Computed values

* one NO molecule on suspended graphene with a pore of one removed hexagon (six atoms), dissociated and chemisorbed: r2SCAN+rVV10 (remark: one such state, which may not be the lowest) largest atomic shift in the 2D host lattice 0.36 Å